First-principles data

Ti2InN MAX phase, platinum at the titanium position (PtTi), 1 of 16 replaced
functional: LDA
density of states within about 0.4 eV of the Fermi energy: 0.500 states/eV per atom

ZrSOI2 [P-1, No. 2]
functional: rev-vdW-DF2
heat of formation: -1.49 eV atom⁻¹